crystal & space group & case & method & remark & result & experiment \\
\hline
ZnTe & P6422, no. 181 & - & r2SCAN+rVV10 & - & shear modulus 31 GPa; Young's modulus 80 GPa & ZnTe (F-43m): shear modulus = 23.5 GPa, Young's modulus = 61.1 GPa \\
B1 YSb & - & - & r2SCAN+rVV10 & - & computed band gap 0.00 eV & - \\
Al35InAs36 & P-3m1, no. 164 & no spin & DFT-r2SCAN & - & formation energy -0.29 eV/atom & - \\
ZrTe4 & I41/a, no. 88 & - & DFT-r2SCAN & - & density 6.12 g/cm³; energy above competing phases 118 meV/atom; cohesive energy 3.52 eV/atom & - \\
zinc blende InP & F-43m, no. 216 & Mg dopant on an In site (Mg_In) & a hydrogen-like model (on r2SCAN+rVV10's band mass) & a hydrogen-like estimate & defect's acceptor level, above the valence-band top 0.05 eV; defect's deepest level, from the nearer band edge 0.05 eV & - \\
cadmium thiogallate (Ga2CdS4) & - & - & derived from HSE06, and from the study of self-trapping (r2SCAN, with the carrier's self-interaction removed), with any spin-orbit correction & - & computed band gap, with any spin-orbit shift, less the depth of the self-trapped hole's level 2.27 eV & - \\
Ni12Mn3Ta & P4/mmm, no. 123 & (114)-oriented surface & DFT-r2SCAN & - & adsorption energy of H by r2SCAN -0.77 eV; adsorption energy of Cl by r2SCAN -2.02 eV; adsorption energy of H less that of Cl by r2SCAN 1.25 eV & - \\
HgMg3S4 & P-43m, no. 215 & interstitial Cu atom (Cu_i) & the study of a defect (r2SCAN, against HSE06's band edges) & - & defect's formation energy in mid-gap, under the growth that favours it 0.31 eV; interstitial's formation energy in mid-gap, from its element 0.18 eV & - \\